First-principles data

Li2ZnWO5 [P4/nmm] by DFT (r2SCAN) → B0 87 GPa